First-principles data

* Cr₃Nb₇ (space group C2/m): HSE06 calculated VBM–CBM gap 0.00 eV